P63mc GaN containing 2.7×10²¹ cm⁻³ of Zn_Ga substitutional defects (6.25% of Ga sites), periodic dopants in the neutral charge state, lattice vectors of the r2SCAN-relaxed undoped host, spin-orbit effects omitted by r2SCAN (remark: the same calculation in HSE06 missed its lab check) -> rise of the absorption edge (undoped host with as many holes in rigid bands) 0.492 eV, optical effective mass (undoped host with as many holes in rigid bands) 1.44 m_e, unscreened plasma energy (undoped host with as many holes in rigid bands) 1.62 eV
cobalt disilicide, close-packed B-type step (triangular microfacet) on the (111) surface, fluorite structure, unreconstructed, terrace ending in a whole Si-Co-Si layer, one layer high, from the vicinal (553) surface with terraces 14.1 Å wide, second lowest-energy edge termination in PBEsol at midway chemical potentials, whose least coordinated atom is Si with 4 neighbours, with 1 more Si atom per period than the crystal and its terraces would have, mean over the Co atoms with 7 neighbours within 2.76 Å by PBEsol -> outward displacement from the bulk site (normal to the vicinal surface) 0.02 Å, mean change in its bond lengths from the bulk -0.3 %, centre of its occupied d states (relative to the Fermi level) -2.16 eV
clean Ru(0001), bis(ethylcyclopentadienyl)ruthenium adsorbed on a full inhibitor layer of butylphosphonic acid (bound by BuPO3H2 → PC4H10O3* + ½ H2; 5.7 per nm²), at a gas pressure of 10 Pa, in a 1.57 nm² simulation cell by transition-state theory on r²SCAN+rVV10 (remark: not checked against measurements; the reference layer relaxed to a lower form; with estimated vibrations) -> log10 of the equilibrium fractional coverage by the intact molecule, ignoring reactions (250 °C) -7.7
the aqueous cleavage of the Ge-H bond of Ge(GeH3)(OH)2-H (a cluster model of germanium) by water, 3 further explicit waters, in pure water, associative path by PBE0-D3(BJ)/SMD//B3LYP-D4 (remark: this method missed its lab check; ωB97M-V's barriers for Ge and SiGe are far above those from measured etch rates) -> Gibbs energy barrier at 25 °C (largest rise from the reactants or any minimum reached first) 134.3 kJ/mol, log10 of the Eyring rate per bond in s⁻¹ (25 °C, in pure water) -10.7
anatase titanium(IV) oxide (No. 141), titanium–oxygen divacancy, charge -1, spin 1/2, about Cs symmetry, nucleus: O with 3 Ti at 1.93 to 2.00 Å, 2.66 Å from the atom with the most spin, mean of 2 alike by r²SCAN on HSE06 geometries (remark: this charge is never the stable one) -> quadrupole coupling eQVzz/h of ¹⁷O -1.06 MHz, net spin on the atom (in its Voronoi cell) 0.052 electrons
bond scission in adsorbed C2H2 to give 2 CH* on Cu(111) by optB88-vdW//rev-vdW-DF2 (remark: the same calculation in rev-vdW-DF2 missed its lab check; the saddle has no imaginary mode on a rigid slab) -> activation barrier from the adsorbed reactant 2.07 eV, energy of the transition state relative to the gas-phase reactant 0.74 eV
short-circuited TaC(111)/wz-Al0.75Sc0.25N(0001)/TaC(111) heterostructure with each electrode terminated by its Ta plane, abrupt-interface single-domain slab with 8 cation planes, minority cations forming ordered zigzag chains, film lattice imposed in plane on NaCl-structure TaC, polarization directed toward higher plane numbers by r²SCAN+rVV10 (remark: not checked against measurements) -> density of states at the Fermi level in cation plane 1 0.069 per eV per cation, density of states at the Fermi level in cation plane 2 0.0050 per eV per cation, density of states at the Fermi level in cation plane 3 0.00073 per eV per cation, density of states at the Fermi level in cation plane 4 9.3e-05 per eV per cation, density of states at the Fermi level in cation plane 5 0.00012 per eV per cation, density of states at the Fermi level in cation plane 6 0.00077 per eV per cation
Au (Fm-3m), free-standing 3.06 nm thick (110) film, 21 atomic layers by RPBE on rescaled r²SCAN geometries (remark: not checked against measurements) -> excess energy over the bulk crystal (0 K) 0.050 eV/atom, excess energy per nominal surface area (0 K) 0.67 J/m²
V_O near the Al2O3/Al0.25Ga0.75N(0001) interface, Ga-face (0001) Al0.25Ga0.75N/a-Al2O3 interface 1, site 2.7 Å into the Al2O3, bonded to 4 Al, EF = E_VBM of Al0.25Ga0.75N, μ from O2 molecules by HISS (remark: one site in one model; not converged with the cell's size; a lower structure may be missing; not checked against measurements) -> formation energy (charge +2) -1.84 eV
amorphous Al2O3 with 7.2 F per nm², C atom (in C2H6Ga; bonded to 3 H and Ga; one of 2 alike) of reacted GaMe3 (split into C2H6Ga (on F) and CH3 (on Al)), coverage 0.90 per nm² by r²SCAN+rVV10 (remark: one small patch, and a learned potential made the glass; the surface is metastable, as it has a lower form; other products may be lower) -> bond length C-H 1.09 Å, bond length C-Ga 1.92 Å, height above the adsorbate-free surface's top heavy atom 0.9 Å
dissociation H2SO3 ⇌ HSO3⁻ + H⁺ in water, ligand, in any protonation state: sulfite by ωB97M-V/C-PCM//B3LYP-D4 with no outer waters and a literature proton hydration energy (remark: the same calculation in ωB97M-V/SMD missed its lab check) -> pKa at 25 °C -0.9
bulk diffusion of O in Rh by rev-vdW-DF2 (remark: the same calculation in r2SCAN missed its lab check) -> activation energy including any defect formation 1.42 eV
bare Ru(0001) versus amorphous SiO2 with 4.1 OH per nm², initial uptake of tris(dimethylamino)silane after the inhibitor aniline (100 Pa; a layer with a one-molecule gap in each cell wherever it stays), precursor at 10 Pa by transition-state theory on r²SCAN+rVV10 (no better than guessing on published processes) (remark: this method missed its lab check on sticking probabilities; first steps on ideal surfaces, not a film's selectivity; one patch of a glass that a learned potential made; the slab has a lower form; this approach missed its lab check on selectivity; uptake on Ru(0001) may be too high) -> log10 of the uptake rate on Ru(0001) over that on SiO2 (150 °C) 1.7, log10 of the uptake rate on Ru(0001) over that on SiO2 (250 °C) 2.8, log10 of the uptake rate on Ru(0001) over that on SiO2 (350 °C) 3.5
the gas-phase dissociation GaHMe → GaMe + H by PBE0-D3(BJ)//ωB97X-D3(BJ) (remark: not checked against measurements) -> bond dissociation energy at 0 K 1.60 eV
rutile SnO2 (P42/mnm), N on O's site, charge 0, spin 1/2, about C2v symmetry, nucleus: Sn with 5 O at 2.05 to 2.08 Å and 1 N at 2.11 Å, 2.11 Å from the atom with the most spin, mean of 2 alike by r²SCAN on HSE06 geometries (remark: the isotropic part lacks core polarization) -> isotropic ¹¹⁹Sn hyperfine coupling a 370 MHz, axial ¹¹⁹Sn hyperfine coupling b (A∥ = a + 2b) 10.8 MHz
Si (Fd-3m), in tension along [111], other stresses relaxed by r2SCAN -> Young's modulus (at small strain) 193 GPa
Nb_Ti substitutional defect in amorphous Ti42C17N41, unweighted average over sites by RPBE on r²SCAN geometries (remark: not checked against measurements; a learned potential made the glass; sites were chosen for an easy hop of the host's atom) -> binding energy to a neighbouring Ti vacancy (positive if they attract) 0.06 eV, barrier to hop into a neighbouring Ti vacancy 1.73 eV, activation energy of the vacancy hop relative to Ti's own (barrier difference less binding) 0.34 eV
F⁻-induced Si–Si bond scission in the silicon model cluster Si(OH)F2–SiH3 in water, associative attack at 1 molar etchant, with 3 more water molecules included explicitly by r²SCAN-D4/SMD//B3LYP-D4 (remark: this method missed its lab check; in ωB97M-V/SMD it lies below a neighboring minimum, so is no barrier from that side) -> Gibbs energy of the first transition state relative to the separated reactants (Si-F forms, 25 °C) 8.3 kJ/mol
B in place of one Si atom 1.9 Å below the Si-terminated PtSi(011) surface, axes b < a < c by RPBE on rescaled rev-vdW-DF2 geometries (remark: the same calculation in rev-vdW-DF2 missed its lab check on pure metals) -> substitution energy (B taken from gaseous BH3 minus 3/2 H2, Si returned to solid Si) 0.45 eV, segregation energy (from the like site 5.1 Å deep, negative if this site is favored) -0.10 eV
δ-Ni2Si(100) slab in which one Si atom 0.6 Å below the Ni-terminated surface is replaced by Cl, unit cell with b < a < c, Cl leaves the site during geometry optimization by rev-vdW-DF2 (remark: this method missed its lab check on pure metals; the clean slab may be magnetic) -> substitution energy (Cl taken from gaseous HCl minus ½ H2, Si returned to solid Si) 0.63 eV
underdense amorphous InGaZnO4 of density 5.53 g/cm³, O atom (bonded to 2 In and 1 Ga; 3.40 Å from the defect) at an O vacancy (charge +2; the missing O was bonded to 2 In and 1 Ga; nearest metals In at 2.2 Å, Ga at 2.3 Å, In at 2.4 Å, In at 3.3 Å and Ga at 3.6 Å) by r2SCAN (remark: not checked against measurements; a learned potential made the glass; without the cell's charged background, about 0.2 eV higher per unit of positive charge; with the core hole its sign may differ) -> initial-state O 1s binding-energy shift (relative to its element's mean in the defect-free film) 0.10 eV, initial-state O 1s binding-energy shift (relative to the same atom without the defect) -0.01 eV
Be-doped, O-deficient tetragonal Hf0.5Zr0.5O2 (P42/nmc) with Be on 3.12% of cation sites and compensating vacancies on 1.56% of O sites, -2% biaxial strain relative to the polar phase's (111) plane, lowest-energy orientation for this phase, one Zr16Hf15BeO63 SQS cell by r²SCAN+rVV10 (remark: the tetragonal cell is distorted, and is tetragonal only on average) -> mean Bader charge of Be 1.77 e, mean Bader charge of Hf 2.73 e, mean Bader charge of Zr 2.69 e, mean Bader charge of O -1.36 e
bare TiN(100), surface N atom (bonded to 5 Ti, and to Al of the adsorbate; 0.1 Å above the adsorbate-free surface's top heavy atom) beside intact adsorbed AlEt3, coverage 0.86 per nm² by RPBE ΔSCF on r²SCAN+rVV10 geometries (remark: its lab check passed, but had no case like this) -> core-level N 1s binding energy (from the Fermi level, calibrated to one measured line) 397.15 eV, core-level N 1s binding-energy shift (relative to the substrate's own line) -0.06 eV
gas-phase dissociative ionization e⁻ + Hf(NMe2)(OH)2 → Hf(NMe2)(OH)⁺ + OH + 2 e⁻ by ωB97M-V//ωB97X-D3(BJ) (remark: not checked against measurements) -> thermochemical threshold energy at 0 K 11.58 eV
reaction intermediate for Ge–Si bond cleavage by HF2⁻ in the SiGe cluster model GeH(GeH3)2-SiH3 in aqueous solution, 3 further explicit waters, etchant at 1 mol/L, direct path with no adduct; at this point: with the bond broken and a new group on the center by ωB97M-V/SMD//B3LYP-D4 -> Ge-Si Wiberg bond order (bond to the leaving group) 0.06, intrinsic atomic orbital charge on the central Ge 0.54 e, intrinsic atomic orbital charge on the leaving Si -0.26 e, Ge-F Wiberg bond order (new bond) 0.48
bare Ge(100), with buckled dimers (p(2×2)), Cl atom (bonded to Ge of the surface) of reacted ClF3 (split into Cl (on Ge) and 3 × F (on Ge)), coverage 0.78 per nm² by r²SCAN+rVV10 (remark: other products may be lower) -> bond length Cl-Ge (to the surface) 2.17 Å, height above the adsorbate-free surface's top heavy atom 1.6 Å
CuNbTe2 (No. 11), r2SCAN-relaxed structure, b < a < c by r2SCAN -> product ρλ of resistivity and mean free path (constant mean free path, from the conductivity's mean over directions) 40.6 ×10⁻¹⁶ Ω m²
β-Si3N4(0001) surface terminated with 6.0 OH nm⁻² and 6.0 NH nm⁻², reaction O-H* + Ru(EtCp)(NC4H4) → O-Ru(EtCp)* + pyrrole (Ru(EtCp)(NC4H4) = (ethylcyclopentadienyl)(pyrrolyl)ruthenium), in-plane cell area 1.50 nm² by HSE06-D3(BJ)//r²SCAN+rVV10 (remark: r2SCAN+rVV10 missed its lab check on barriers; the slab has a lower form) -> activation barrier (from the adsorbed state) 1.26 eV, transition-state energy (relative to the separated reactants) 0.15 eV
monoclinic hafnium(IV) oxide (No. 14), interstitial C (C_{i}) diffusion, path: the lowest for long-range travel within one plane, charge -2 by HSE06 (remark: a rival form or path lies close; not checked against measurements) -> lowest principal value of the saddle's elastic dipole less the ground state's orientation average (positive if it expands the crystal) -7.1 eV, middle principal value of the saddle's elastic dipole less the ground state's orientation average (positive if it expands the crystal) -4.7 eV, highest principal value of the saddle's elastic dipole less the ground state's orientation average (positive if it expands the crystal) 11.1 eV
wurtzite gallium mononitride (No. 186), Ta substitutional on Ga, charge state +2, free-carrier scattering neglected, defect concentration 1 × 10²⁰ cm⁻³, directionally averaged by r²SCAN + T-matrix and Boltzmann transport (remark: this method missed its lab check on dopants that give free carriers; the defect's scattering is probably a little low) -> lattice thermal conductivity at 300 K (free paths limited by boundaries to 20 nm) 15.8 W/(m K), lattice thermal conductivity at 300 K (free paths limited by boundaries to 100 nm) 32.7 W/(m K), lattice thermal conductivity at 300 K (free paths limited by boundaries to 1000 nm) 57.2 W/(m K)
first intermediate in the aqueous cleavage of the Si-N bond of Si(NH2)2F-NHSiH3 (a cluster model of silicon nitride) by F⁻, 4 further explicit waters, etchant at 1 mol/L, associative path; at this point: adduct by ωB97M-V/SMD//B3LYP-D4 -> Si-N Wiberg bond order (bond to the leaving group) 0.70, intrinsic atomic orbital charge on the central Si 1.77 e, intrinsic atomic orbital charge on the leaving N -1.17 e, Si-O Wiberg bond order (new bond) 0.44
La2Rh3Si5 (Ibam), r2SCAN structure, axes c < a < b by PBEsol + Boltzmann transport with a constant mean free path (remark: not checked against measurements) -> transverse orbital magnetoresistance Δρ/ρ (averaged over three axes, with field times mean free path at 100 T nm) 6.6 %, transverse orbital magnetoresistance Δρ/ρ (averaged over three axes, with field times mean free path at 1000 T nm) 120 %, longitudinal orbital magnetoresistance Δρ/ρ (averaged over three axes, with field times mean free path at 100 T nm) 3.3 %, longitudinal orbital magnetoresistance Δρ/ρ (averaged over three axes, with field times mean free path at 1000 T nm) 42 %